compound & space group & system & functional & remark & result \\
\hline
monoclinic Cu$_4$SnSiS$_6$ & Cm, no. 8 & -3.6% biaxial strain in the (001) plane, other dimensions held & PET-OMat-S (machine-learned potential) & without LO-TO splitting & top zone-centre optical mode 543 1/cm \\
rhombohedral ScZn$_3$GaSe$_6$ & R3m, no. 160 & - & rVV10 & - & enthalpy of formation -0.8 eV/atom \\
tetragonal Fr$_2$NaBiH$_2$F$_4$ & I4/mmm, no. 139 & - & PET-MAD-S 1.6 (machine-learned potential) & - & elastic modulus C$_{44}$ 17.01 GPa; Poisson's ratio ν$_H$ in the Hill approximation 0.159; v$_L$ (polycrystal) 3.162 km s⁻¹; polycrystalline shear wave velocity 2.013 km s⁻¹; θ$_D$ from elastic constants 241.7 K \\
orthorhombic Y$_2$ScInN$_4$ & Pmm2, no. 25 & -2.4% uniaxial strain along [001] & PBEsol & - & volume 13 Å³ per atom \\
tetragonal Ir$_5$Ni & P4/mmm, no. 123 & +1% biaxial strain in the (110) plane & HSE12 & - & volume 14 Å³ per atom \\
AlNbO4 & I41md & - & AM05 & without LO-TO splitting & top zone-centre optical mode 852 1/cm \\
InBiO2 & P63/mmc & -1.2% biaxial strain in the (11-20) plane & r2SCAN+SOC & - & average DOS within approximately ±0.2 eV of the Fermi level 0.157 states/eV per atom; E(ε) − E(0) 3.258 meV atom⁻¹; average in-plane stress (σ$_{xx}$ + σ$_{yy}$)/2 (tensile > 0) -2.702 GPa \\
tetragonal AgAlSiS$_4$ & I$\bar{4}$, no. 82 & - & PET-MAD-S 1.6+D3(BJ) (machine-learned potential) & without LO-TO splitting & top zone-centre optical mode 509 1/cm \\
trigonal HfTa$_3$Nb$_2$C$_6$ & P3m1, no. 156 & - & PBEsol & - & average DOS within approximately ±0.4 eV of the Fermi level 0.308 states/eV per atom; shear modulus (VRH average) 225.1 GPa; Hill-averaged Young's modulus 547.0 GPa; elastic modulus C$_{11}$ 605.3 GPa; elastic modulus C$_{12}$ 157.9 GPa; elastic modulus C$_{13}$ 195.9 GPa \\
RuIr2CuAl4 & P4mm & - & PBEsol & - & volume 13 Å³ per atom \\
hexagonal BaTe & P6$_3$/mmc, no. 194 & at 1.5 GPa & PBEsol & - & low-frequency dielectric constant 13 \\
tetragonal Cs$_2$RuClBr$_5$ & I4mm, no. 107 & - & HSE06 & doubtful & calculated band gap 1.6 eV \\